| Crystal | Case | Method | Remark | Result |
|---|---|---|---|---|
| clean TiN(100) | reaction Y(MeCp)3 → C18H20Y* + H* (by C-H scission, on the surface's metal atoms; Y(MeCp)3 = tris(methylcyclopentadienyl)yttrium), A = 1.16 nm², P = 10 Pa | transition-state theory on r2SCAN+rVV10 | this method missed its lab check on sticking probabilities | Arrhenius E<sub>a</sub> of the reaction from the adsorbed state at 250 °C 0.90 eV; log10 of the forward prefactor in s⁻¹ at 250 °C, with the adsorbed state as the initial state 13.1; log10 of the rate constant from the adsorbed state in s⁻¹ at 250 °C 4.4; log10 of the rate constant of the reverse reaction in s⁻¹ at 250 °C 1.8; log10 of the reactive uptake coefficient at 250 °C -3.5 |
| amorphous Al<sub>2</sub>O<sub>3</sub> with 7.2 OH/nm² | reaction O-H* + MoO2(acac)2 → O-MoO2(acac)* + Hacac (MoO2(acac)2 = bis(acetylacetonato)dioxomolybdenum) at a full inhibitor layer of acetylacetone (enol) (bound by Hacac + OH* → C5H7O2* + H2O; 3.6 per nm²), less one molecule per cell,, A = 1.11 nm², P = 10 Pa | transition-state theory on rev-vdW-DF2//r2SCAN+rVV10 | not checked against measurements; crowded by its periodic images; from a constrained structure, not a true saddle; one patch of a glass that a learned potential made; the inhibitors move aside, over an unknown barrier; the slab has a lower form; the top may be a constrained point on the way into the layer; with estimated vibrations | Arrhenius E<sub>a</sub> of the reaction from the adsorbed state at 250 °C 1.21 eV; log10 of the rate constant from the adsorbed state in s⁻¹ at 250 °C -1.6 |
| clean (110) facet of Cu | reaction HfCl4 → HfCl3* + Cl* at a full inhibitor layer of aniline (bound by aniline → C6H6N* + ½ H2; 3.7 per nm²), A = 1.08 nm², P = 10 Pa | transition-state theory on optB88-vdW//r2SCAN+rVV10 | not checked against measurements; from a constrained structure, not a true saddle; the inhibitors move aside, over an unknown barrier; with estimated vibrations | Arrhenius E<sub>a</sub> of the reaction from the adsorbed state at 250 °C 1.01 eV; log10 of the rate constant from the adsorbed state in s⁻¹ at 250 °C 3.4; log10 of the rate constant of the reverse reaction in s⁻¹ at 250 °C 4.1; log10(forward TOF / s⁻¹) at 250 °C, without the back reaction -4.0 |
| amorphous RuO<sub>2</sub> film on Ru(0001) bearing 3.8 OH/nm² (model of the native oxide on Ru) | reaction O-H* + Ru(EtCp)2 → O-Ru(EtCp)* + EtCpH (Ru(EtCp)2 = bis(ethylcyclopentadienyl)ruthenium) at a full inhibitor layer of bis(dimethylamino)dimethylsilane (bound by SiMe2(NMe2)2 + H* → SiC4H12N* + C2H7N; 1.9 per nm²), A = 1.57 nm², P = 10 Pa | transition-state theory on optB88-vdW//r2SCAN+rVV10 | not checked against measurements; a spectator ligand has slipped on or left its metal; its electronic state is in doubt; one patch of a glass that a learned potential made; with estimated vibrations | Arrhenius E<sub>a</sub> of the reaction from the adsorbed state at 250 °C 2.44 eV; log10 of the rate constant from the adsorbed state in s⁻¹ at 250 °C -10.9; log10 of the reactive uptake coefficient at 250 °C -21.5 |
| Ge(100) (2×1) reconstructed surface with every dimer atom capped by one H | reaction Ge-H* + Ru(tmm)(CO)3 → Ge-Ru(CO)3(tmm·H)* (Ru(tmm)(CO)3 = tricarbonyl(trimethylenemethane)ruthenium), A = 1.28 nm², P = 10 Pa | transition-state theory on rev-vdW-DF2//r2SCAN+rVV10 | this method missed its lab check on sticking probabilities | Arrhenius E<sub>a</sub> of the reaction from the adsorbed state at 250 °C 1.23 eV; log10 of the rate constant from the adsorbed state in s⁻¹ at 250 °C 1.9; log10 of the rate constant of the reverse reaction in s⁻¹ at 250 °C -3.2; log10 of the reactive uptake coefficient at 250 °C -12.7 |
| Si(100)-2×1 fully covered by H–Si–Si–OH dimers with the same orientation along the row | reaction Ru(tmm)(CO)3 → Ru(tmm)(CO)2* + CO (Ru(tmm)(CO)3 = tricarbonyl(trimethylenemethane)ruthenium), A = 1.18 nm², P = 10 Pa | transition-state theory on optB88-vdW//r2SCAN+rVV10 | r2SCAN+rVV10 missed its lab check on sticking probabilities | Arrhenius E<sub>a</sub> of the reaction from the adsorbed state at 250 °C 1.59 eV; log10 of the rate constant from the adsorbed state in s⁻¹ at 250 °C -2.3; log10 of the rate constant of the reverse reaction in s⁻¹ at 250 °C 8.8; log10 of the reactive uptake coefficient at 250 °C -14.2 |
| W(110), with half a layer of O in threefold hollows (2×1) | reaction Hf(NMe2)4 → C8H23HfN4* + H* (by C-H scission, on the surface's metal atoms; Hf(NMe2)4 = tetrakis(dimethylamido)hafnium) at a full inhibitor layer of butanethiol (bound by BuSH → C4H9S* + ½ H2; 5.3 per nm²), less one molecule per cell,, 1.70 nm² cell, gas at 10 Pa | transition-state theory on rev-vdW-DF2//r2SCAN+rVV10 | not checked against measurements; the reference layer relaxed to a lower form; with estimated vibrations | Arrhenius E<sub>a</sub> of the reaction from the adsorbed state at 250 °C 2.14 eV; log10 of the rate constant from the adsorbed state in s⁻¹ at 250 °C -12.5; log10 of the reactive uptake coefficient at 250 °C -27.6 |
| amorphous WO3 with 4.1 OH per nm² (a model of tungsten's native oxide) | reaction MoCl5 → MoCl4* + Cl* at a full inhibitor layer of acetic acid (bound by AcOH + OH* → C2H3O2* + H2O; 3.4 per nm²), 1.46 nm² cell, gas at 10 Pa | transition-state theory on HSE06-D3(BJ)//r2SCAN+rVV10 | not checked against measurements; one patch of a glass that a learned potential made; with estimated vibrations | Arrhenius E<sub>a</sub> of the reaction from the adsorbed state at 400 °C 0.66 eV; log10 of the rate constant from the adsorbed state in s⁻¹ at 400 °C 8.3; log10 of the rate constant of the reverse reaction in s⁻¹ at 400 °C 5.6; log10(forward TOF / s⁻¹) at 400 °C, without the back reaction 3.0 |
| (2×1)-reconstructed Si<sub>0.5</sub>Ge<sub>0.5</sub>(100) with each dimer atom capped by one H | reaction Ge-H* + MoO2Cl2 → Ge-Cl* + MoHO2Cl, A = 1.22 nm², P = 10 Pa | transition-state theory on rev-vdW-DF2//r2SCAN+rVV10 | this method missed its lab check on sticking probabilities; one random arrangement of the alloy | Arrhenius E<sub>a</sub> of the reaction from the adsorbed state at 250 °C 0.76 eV; log10 of the rate constant from the adsorbed state in s⁻¹ at 250 °C 4.9; log10 of the rate constant of the reverse reaction in s⁻¹ at 250 °C 10.5; log10 of the reactive uptake coefficient at 250 °C -9.0 |
| amorphous HfO<sub>2</sub> with 6.7 OH/nm² | reaction [C4H9S]* + LaCp3 → C5H5* + [C4H9S]La(C5H5)2* (LaCp3 = tris(cyclopentadienyl)lanthanum) at a full inhibitor layer of butanethiol (bound by BuSH + OH* → C4H9S* + H2O; 3.3 per nm²), A = 1.19 nm², P = 10 Pa | transition-state theory on ωB97M-V//r2SCAN+rVV10 | not checked against measurements; an unconfirmed saddle; one patch of a glass that a learned potential made; with estimated vibrations | Arrhenius E<sub>a</sub> of the reaction from the adsorbed state at 250 °C 1.33 eV; log10 of the rate constant from the adsorbed state in s⁻¹ at 250 °C 0.3; log10(forward TOF / s⁻¹) at 250 °C, without the back reaction -0.5 |
| amorphous SiO<sub>2</sub> with 4.1 OH/nm² | reaction [C4H12NSi]* + CoCp(CO)2 → [C4H12NSi]Co(C5H5)(CO)* + CO (CoCp(CO)2 = dicarbonyl(cyclopentadienyl)cobalt) at a full inhibitor layer of bis(dimethylamino)dimethylsilane (bound by SiMe2(NMe2)2 + H* → SiC4H12N* + C2H7N; 2.1 per nm²), less one molecule per cell,, A = 1.45 nm², P = 10 Pa | transition-state theory on optB88-vdW//r2SCAN+rVV10 | not checked against measurements; one patch of a glass that a learned potential made; the reference layer relaxed to a lower form; the slab has a lower form; with estimated vibrations | Arrhenius E<sub>a</sub> of the reaction from the adsorbed state at 250 °C 1.89 eV; log10 of the rate constant from the adsorbed state in s⁻¹ at 250 °C -5.4; log10 of the rate constant of the reverse reaction in s⁻¹ at 250 °C 11.5; log10 k in s⁻¹ for the product desorption step at 250 °C 13.0; log10 of the reactive uptake coefficient at 250 °C -15.3 |
| clean (0001) facet of Ru | reaction Ru(EtCp)2 → C14H17Ru* + H* (by C-H scission; Ru(EtCp)2 = bis(ethylcyclopentadienyl)ruthenium) at a full inhibitor layer of phenol (bound by phenol → C6H5O* + ½ H2; 2.5 per nm²), A = 1.57 nm², P = 10 Pa | transition-state theory on rev-vdW-DF2//r2SCAN+rVV10 | not checked against measurements; the inhibitors move aside, over an unknown barrier; with estimated vibrations | Arrhenius E<sub>a</sub> of the reaction from the adsorbed state at 250 °C 2.26 eV; log10 of the rate constant from the adsorbed state in s⁻¹ at 250 °C -8.9; log10 of the rate constant of the reverse reaction in s⁻¹ at 250 °C 6.4; log10 of the reactive uptake coefficient at 250 °C -20.2 |
| clean (0001) facet of Co | reaction Ru(tmm)(CO)3 → C7H5O3Ru* + H* (by C-H scission; Ru(tmm)(CO)3 = tricarbonyl(trimethylenemethane)ruthenium) at a full inhibitor layer of butanal (bound by butanal → C4H7O* + ½ H2; 6.1 per nm²), less one molecule per cell,, A = 1.47 nm², P = 10 Pa | transition-state theory on rev-vdW-DF2//r2SCAN+rVV10 | not checked against measurements; an unconfirmed saddle; the inhibitors move aside, over an unknown barrier; the reference layer relaxed to a lower form; the top may be a constrained point on the way into the layer; with estimated vibrations | Arrhenius E<sub>a</sub> of the reaction from the adsorbed state at 250 °C 1.84 eV; log10 of the rate constant from the adsorbed state in s⁻¹ at 250 °C -5.5; log10 of the rate constant of the reverse reaction in s⁻¹ at 250 °C 8.7; log10 of the reactive uptake coefficient at 250 °C -21.0 |
| amorphous Si3N4 with 4.3 NH2 and 4.3 NH per nm² | reaction N-H* + Ni(dmap)2 → N-Ni(dmap)* + Hdmap (Ni(dmap)2 = bis(1-dimethylamino-2-propoxo)nickel), 2.33 nm² cell, gas at 10 Pa | transition-state theory on r2SCAN+rVV10 | this method missed its lab check on sticking probabilities; a lower, reacted state exists; a structure isn't fully relaxed; its edge-sharing tetrahedra may be unusually reactive; its electronic state is in doubt; one patch of a glass that a learned potential made; the slab has a lower form | Arrhenius E<sub>a</sub> of the reaction from the adsorbed state at 250 °C 1.16 eV; log10 of the forward prefactor in s⁻¹ at 250 °C, with the adsorbed state as the initial state 13.7; log10 of the rate constant from the adsorbed state in s⁻¹ at 250 °C 2.5; log10 of the rate constant of the reverse reaction in s⁻¹ at 250 °C 13.0; log10 of the reactive uptake coefficient at 250 °C -5.8 |
| hydroxylated monoclinic ZrO2(-111), with 4.5 bridging OH per nm² | reaction [C4H10O3P]H* + Hf(NMe2)4 → [C4H10O3P]Hf(NMe2)3* + HNMe2 (Hf(NMe2)4 = tetrakis(dimethylamido)hafnium) at a full inhibitor layer of butylphosphonic acid (bound by BuPO3H2 + OH* → PC4H10O3* + H2O; 4.5 per nm²), less one molecule per cell,, 1.33 nm² cell, gas at 10 Pa | transition-state theory on r2SCAN+rVV10 | not checked against measurements; the reference layer relaxed to a lower form; the top may be a constrained point on the way into the layer; with estimated vibrations | Arrhenius E<sub>a</sub> of the reaction from the adsorbed state at 250 °C 0.05 eV; log10 of the forward prefactor in s⁻¹ at 250 °C, with the adsorbed state as the initial state 11.1; log10 of the rate constant from the adsorbed state in s⁻¹ at 250 °C 10.6; log10 of the reactive uptake coefficient at 250 °C -1.6 |
| amorphous Ta<sub>2</sub>O<sub>5</sub> with 4.7 OH/nm² after O-H* + Ru(cymene)(chd) → O-Ru(cymene)(chd·H)* | reaction Ru(cymene)(chd·H)* + H2 → RuH(cymene)* + chd·H2, A = 1.27 nm², P = 10 Pa | transition-state theory on optB88-vdW//r2SCAN+rVV10 | not checked against measurements; a higher saddle may lie on the way; a lower path may exist; one patch of a glass that a learned potential made; other bonds change too; the saddle may be that of another motion; the slab has a lower form | Arrhenius E<sub>a</sub> of the reaction from the adsorbed state at 250 °C 1.07 eV; log10 of the rate constant from the adsorbed state in s⁻¹ at 250 °C 1.5; log10 of the rate constant of the reverse reaction in s⁻¹ at 250 °C 8.3; log10 of the reactive uptake coefficient at 250 °C -11.4 |